First-principles data

InBi (P4/nmm), (100) slab, film 7.3 angstroms in thickness | r²SCAN+D3(BJ) (remark: doubtful: it includes the strain energy of another functional's geometry) | γ_surf: 0.61 J m⁻²
Ga₂Al₃As₃Sb₂ (Imm2), (100) slab, film 8.3 angstroms in thickness | PET-OMat-S (machine-learned potential) | γ_surf: 0.55 J m⁻²
Y6GaAs2 (P-62m), (10-10) surface, 20.3 Å film | optB88-vdW (remark: doubtful: it includes the strain energy of another functional's geometry) | γ_surf: 0.91 J m⁻²
Fe₂Sn₁₃ (P1̄), (100) slab, film 13.6 angstroms in thickness | LDA (remark: doubtful: it includes the strain energy of another functional's geometry) | γ_surf: 0.56 J m⁻²
HfTiNi₂ (P2₁/m), (100) slab, film 4.7 angstroms in thickness | r2SCAN | γ_surf: 1.83 J m⁻²
WPt₃ (Pmmn), (100) slab, film 9.1 angstroms in thickness | MACE-MPA-0 (machine-learned potential) | γ_surf: 1.92 J m⁻²
ZnSnSbBi (R3m), (11-20) surface, 9.1 Å film | PBEsol | γ_surf: 0.45 J m⁻²
Ca₂Zn₃Al (Cm), (010) slab, film 8.9 angstroms in thickness | r2SCAN | γ_surf: 1.04 J m⁻²
Zr3NbBi (C2/m), (100) surface, 10.9 Å film | HSEsol (remark: doubtful: it includes the strain energy of another functional's geometry) | γ_surf: 1.89 J m⁻²
Ba3LaO4 (C2/m), (010) surface, 3.8 Å film | BEEF-vdW (remark: doubtful: it includes the strain energy of another functional's geometry) | γ_surf: 0.41 J m⁻²
FeCo₆Ga₃ (P2₁/m), (010) slab, film 4.0 angstroms in thickness | SevenNet-l3i5 (machine-learned potential) | γ_surf: 1.44 J m⁻²
FePTe (P2₁/c), (001) slab, film 8.2 angstroms in thickness | r2SCAN | γ_surf: 1.12 J m⁻²
Ru₂Ni₃Al₅ (Cmmm), (100) slab, film 6.1 angstroms in thickness | HSE06 (remark: doubtful: it includes the strain energy of another functional's geometry) | γ_surf: 2.21 J m⁻²
KAuTe2 (P4/mbm), (100) surface, 16.1 Å film | SCAN+rVV10 (remark: doubtful: it includes the strain energy of another functional's geometry) | γ_surf: 0.24 J m⁻²
AgIn (P2₁/m), (100) slab, film 6.5 angstroms in thickness | HSE06 (remark: doubtful: it includes the strain energy of another functional's geometry) | γ_surf: 0.58 J m⁻²
CrIr2 (P-62m), (10-10) surface, 6.2 Å film | PBEsol+SOC | γ_surf: 2.94 J m⁻²